Calculations on Lu4Nb3VO16 (C2) with an optimally tuned hybrid (PBE-based) yield a tuned amount of Fock exchange in the short range of 24.4 % and a second central moment of the Wannier function used in the tuning procedure of 1.07 Å².